Task: estimate the rev-vdW-DF2//r2SCAN+rVV10 result for a neutral P atom on As's site in clean InAs(111)B-2×2 (1.92 nm² cell) (remark: r2SCAN+rVV10 missed its lab check).
Answer: energy change on moving the substituent from the fifth atomic layer to an adatom's place (negative if favourable) 0.17 eV, segregation energy from the fifth atomic plane to a site in the topmost plane that bears an adatom (negative means favourable) 0.02 eV, segregation energy E(threefold top-layer site) − E(atomic layer 5) 0.19 eV and third-atomic-layer segregation energy referenced to the fifth atomic layer (negative if exothermic) -0.06 eV